First-principles data

LDA predicts that La3YZn3Ga (No. 160) has an electronic density of states near the Fermi level (within about 0.4 eV) of 0.903 states/eV per atom.